Calculated properties

(0001) cleavage through a layer of substitutional Sc on Co sites in cobalt (Co) [P63/mmc, no. 194] (Sc coverage 4.78 atoms nm⁻² or 1 per 4 primitive 1×1 cells, no net cell charge, cleavage through a 1.98 Å interlayer gap) was studied in r²SCAN on rescaled PBEsol geometries (remark: not checked against measurements), where its change in the rigid work of separation per Sc atom (from the pure crystal's) equals -0.32 eV, its peak traction (in rigid separation, estimated at PBEsol's peak opening) equals 31.0 GPa and its relative change in the peak traction (from the pure crystal's, estimated at PBEsol's peak opening) equals -10.7 %.